First-principles data

gas-phase ion-pair formation e⁻ + InF3(NHMe2) → InF2(NHMe2)⁺ + F⁻ + e⁻ by ωB97M-V//ωB97X-D3(BJ) (remark: not checked against measurements) → thermochemical threshold energy at 0 K 8.72 eV